DFT results

PET-OMat-S (machine-learned potential) predicts that Ga4Co4Fe4NbTa3 (P-43m, No. 215) (under biaxial strain of +3% in the (111) plane) has an atomic volume of 13.6 Å^3/atom.